tetragonal MoO4Sr / DD-r²SCANH / calculated widest gap near the Fermi level: 6.441 eV / calculated gap between filled and empty levels: 6.441 eV
MgAg8In2 (C2/m), (110) surface, 8.1 Å film / PBEsol / density of states within about 0.2 eV of the Fermi level: 0.313 states/eV per atom